Calculated properties

MnAlO3 [No. 2] | DFT-PBE | longest Mn bond length in the first coordination shell: 2.190 angstrom
Rb2MnSe2 [No. 72], -1.2% isotropic strain within the (100) plane | DFT-PBE | longest Mn bond length in the first coordination shell: 2.571 angstrom | strain perpendicular to the (100) plane: 1.289 %
V3Mn [No. 65], -1.2% uniaxial strain parallel to [001] | DFT-PBE | longest Mn bond length in the first coordination shell: 2.938 angstrom | avg. transverse strain εT: 0.455 %
MnFe3Ni4 [No. 10], +0.75% isotropic strain within the (001) plane | DFT-PBEsol | longest Mn bond length in the first coordination shell: 2.503 angstrom | strain perpendicular to the (001) plane: -0.315 %